Simulation summary

Formula & Symmetry & System & Functional & Remark & Result \\
\hline
In & I4/mmm & (001) surface, 11.4 Å film & PW91 & doubtful & N(E) within ~0.2 eV of E_F 0.629 states/eV per atom \\
SiAl2 & P-3m1 & - & DFT (PBE) & - & N(E) within ~0.2 eV of E_F 0.400 states/eV per atom; mean Fermi speed 13.67 10⁵ m/s \\
Li2PdAl & F-43m & (110) surface, 4.3 Å film & DFT (PBEsol) & doubtful & N(E) within ~0.2 eV of E_F 0.399 states/eV per atom \\
Sn2CuO3 & P4/nmm & two-dimensional crystal, 1 layer & DFT-LDA & - & N(E) within ~0.2 eV of E_F 0.198 states/eV per atom \\
ZrAlC2 (110) surface & P4/mmm & 9.1 Å film & DFT-LDA & - & N(E) within ~0.2 eV of E_F 0.594 states/eV per atom \\
TiNiSi2 (100) surface & Pmmn & 5.8 Å film & DFT (PBEsol) & - & N(E) within ~0.2 eV of E_F 0.546 states/eV per atom \\
rocksalt TaC (001) surface & Fm-3m & 11.1 Å film & DFT (PBE) & - & N(E) within ~0.2 eV of E_F 0.333 states/eV per atom \\
Pt2GeSi & Pmma & - & DFT (PBEsol) & - & N(E) within ~0.2 eV of E_F 0.166 states/eV per atom \\
VNbC2 & P-6m2 & - & RPBE & - & N(E) within ~0.2 eV of E_F 0.746 states/eV per atom; mean Fermi speed 2.999 10⁵ m/s; spin polarisation of the electronic states near the Fermi level 4.79 %; highest spin moment of any atom 0.396 μ_B \\
fcc Ti (110) surface & - & 7.2 Å film & rev-vdW-DF2 & - & N(E) within ~0.2 eV of E_F 1.615 states/eV per atom \\
TiCoCuAl (110) surface & P4mm & 7.9 Å film & DFT (PBEsol) & - & N(E) within ~0.2 eV of E_F 0.733 states/eV per atom \\
NaCl-type ScBi & - & - & DFT-LDA & - & N(E) within ~0.2 eV of E_F 0.200 states/eV per atom; mean Fermi speed 6.351 10⁵ m/s \\
L10 MnGa (110) surface & - & 11.5 Å film & DFT (PBEsol) & - & N(E) within ~0.2 eV of E_F 0.642 states/eV per atom; spin polarisation of the electronic states near the Fermi level -26.16 %; highest spin moment of any atom 3.463 μ_B \\
Co & - & (0001) film, about 12 Å thick, with Ir for the outermost Co & DFT (PBEsol) & - & N(E) within ~0.2 eV of E_F 1.023 states/eV per atom; spin polarisation of the electronic states near the Fermi level -26.83 %; highest spin moment of any atom 1.756 μ_B \\
fcc Zr (001) surface & - & 6.7 Å film & DFT (r2SCAN) & - & N(E) within ~0.2 eV of E_F 1.906 states/eV per atom \\
TiVCN (110) surface & P4/mmm & 10.4 Å film & DFT (r2SCAN) & - & N(E) within ~0.2 eV of E_F 0.582 states/eV per atom \\
CuSe2 & Pnnm & (010) surface, 12.5 Å film & DFT (PBEsol) & - & N(E) within ~0.2 eV of E_F 0.524 states/eV per atom \\
1T-LiTiS2 (10-10) surface & - & 5.9 Å film & DFT (PBE) & - & N(E) within ~0.2 eV of E_F 0.769 states/eV per atom \\
HfNi2Si2 (100) surface & I4/mmm & 3.7 Å film & DFT (PBEsol) & - & N(E) within ~0.2 eV of E_F 0.620 states/eV per atom \\
SnMoS4 & Cm & - & DFT-LDA & - & N(E) within ~0.2 eV of E_F 0.325 states/eV per atom \\
covellite CuS (0001) surface & - & 13.5 Å film & DFT (PBEsol) & - & N(E) within ~0.2 eV of E_F 0.222 states/eV per atom \\
ZrTiSi2 (010) surface & Pmc2_1 & 15.5 Å film & DFT (PBEsol) & - & N(E) within ~0.2 eV of E_F 0.637 states/eV per atom \\
Zr5CN4 & C2/m & (100) surface, 18.7 Å film & DFT (r2SCAN) & - & N(E) within ~0.2 eV of E_F 0.298 states/eV per atom \\
SnSi4C3Ge2 & R3m & - & DFT (r2SCAN) & - & N(E) within ~0.2 eV of E_F 0.108 states/eV per atom \\
TiPdSi2 (100) surface & Pmn2_1 & 7.8 Å film & DFT (PBE) & - & N(E) within ~0.2 eV of E_F 0.544 states/eV per atom \\
NbMo & Cmmm & - & DFT (PBE) & - & N(E) within ~0.2 eV of E_F 0.607 states/eV per atom; mean Fermi speed 7.885 10⁵ m/s \\
TaW (010) surface & Cmm2 & 9.2 Å film & DFT (PBEsol) & doubtful & N(E) within ~0.2 eV of E_F 0.751 states/eV per atom \\
ZrTiSi4 & Amm2 & (010) surface, 9.0 Å film & DFT (r2SCAN) & - & N(E) within ~0.2 eV of E_F 0.482 states/eV per atom \\
YGa3 & P6_3/mmc & - & DFT (PBEsol) & doubtful & N(E) within ~0.2 eV of E_F 0.239 states/eV per atom \\
CoNiSi4 & - & (100)-oriented film, about 8 Å thick ({110} on the underlying cubic axes), with Ir for the outermost Co & DFT (PBEsol) & - & N(E) within ~0.2 eV of E_F 0.327 states/eV per atom \\
damiaoite (PtIn2) & - & (111) facet, 3.7 Å film & DFT (PBEsol) & - & N(E) within ~0.2 eV of E_F 0.696 states/eV per atom \\
CoCuSi4 & R-3m & (11-20) surface, 5.8 Å film & DFT (PBE) & - & N(E) within ~0.2 eV of E_F 0.511 states/eV per atom \\